Calculated properties

According to PBE, Ti2Ta2Si3Ge [No. 6] has a formation energy of -0.4 eV per atom.

At the PBE+D3 level, an ultrathin sheet of gallium(II) sulfide (GaS) (180°-twisted bilayer, S-on-Ga stacking) shows an electron affinity of 3.6 eV.

At the PBEsol level, PtTeSe [P3m1] shows a density of states within about 0.4 eV of the Fermi level of 0.325 states/eV per atom.

According to LDA, a sheet of SnSb2Te4 (two layers, parallel, Te over Te) has an electron affinity of 4.6 eV.

According to PBEsol, V2CAs [No. 194] has a volume of 12 Å³ per atom.

According to PBEsol, Sc2TaVAl2As2 [No. 6] (superlattice, 1/1 stacking) has a mean distance from V to its 7 nearest neighbours of 2.698 Å and a mean distance from Ta to its 7 nearest neighbours of 2.761 Å.

At the BLYP level, Na2TaNbO6 [No. 146] shows a formation energy of -2.8 eV per atom.

According to LDA, a sheet of VTe2 has a largest spin moment on one atom of 0.682 μB.

According to PET-OMAD-S (machine-learned potential), Ba2AgAuBi2 [No. 164] (superlattice, 2/2 stacking) has a shear modulus (Hill average) of 22.96 GPa, a Young's modulus (Hill average) of 57.43 GPa, a Poisson's ratio (Hill average) of 0.251, a longitudinal speed of sound in a polycrystal of 2.826 km/s, a transverse speed of sound in a polycrystal of 1.630 km/s and an elastic Debye temperature of 169.8 K.

According to GW (G₀W₀@PBEsol), hexagonal La2O3 [P-3m1] has a theoretical band gap of 5.4 eV. Experimentally, La2O3 (P-3m1) has a band gap of 6.0 eV (approximate).

According to HSEsol, an ultrathin sheet of ZrSSe (bilayer, parallel stacking, S over Zr) (remark: doubtful) has an ionization energy of 6.3 eV.

At the r²SCAN0+D4 level, AlSbO3 [No. 221] shows a theoretical band gap of 2.9 eV.

At the PET-MAD-S 1.6 (machine-learned potential) level, In2Ga2P2BiSb [P3m1] (2 + 2 superlattice) shows a formation energy of -0.1 eV per atom.

According to PBE, NbW [P4/nmm] (4 + 4 superlattice) has a density of 13.49 g/cm³, a mean distance to the nearest neighbour of 2.792 Å, a lattice constant a of 3.229 Å, a lattice constant c of 13.06 Å, a mean distance from W to its 8 nearest neighbours of 2.779 Å and a mean distance from Nb to its 8 nearest neighbours of 2.836 Å.

At the LDA level, Na2Zn3Te4 [No. 215] shows a lattice constant a of 6.339 Å, a density of 4.905 g/cm³, a mean distance to the nearest neighbour of 2.730 Å and a mean distance from Na to its 4 nearest neighbours of 2.745 Å.

According to PBEsol, Mn3InC [Pm-3m] has a magnetic moment of 0.9 μB per atom.